HSE06 on r2SCAN geometries run on a-InGaZnO4 (low density, 4.75 g/cc), O atom (neighbours Ga at 1.92 Å (which has 3 O), Zn at 2.03 Å (4 O), In at 2.23 Å (5 O), In at 2.33 Å (5 O); 2.68 Å from the defect) at interstitial H (charge -1; as H on metal; nearest metals Ga at 1.6 Å, In at 2.2 Å, Zn at 3.5 Å, Zn at 3.8 Å and In at 4.0 Å) (remark: such values missed their lab check; a learned potential made the glass; usually not the lowest form at this charge) finished: ¹⁷O quadrupolar coupling constant C_Q = -3.33 MHz, EFG asymmetry parameter η = 0.62
r2SCAN meta-GGA run on amorphous phase of In-Ga-Zn-O with 5:1:3 cation stoichiometry, O atom (bonded to 1 In, 1 Ga and 2 Zn; 3.41 Å from the defect) at an O vacancy (charge 0; the missing O was bonded to 3 In and 1 Ga; nearest metals In at 2.0 Å, In at 2.1 Å, In at 2.3 Å, Ga at 2.6 Å and In at 3.5 Å) (remark: not checked against measurements; a learned potential made the glass; it may ionize in a larger cell; with the core hole its sign may differ) finished: initial-state contribution to the O 1s binding energy shift from the average over O atoms in the defect-free film = 0.27 eV, initial-state oxygen 1s core-electron binding energy minus that of the same atom without the defect = -0.11 eV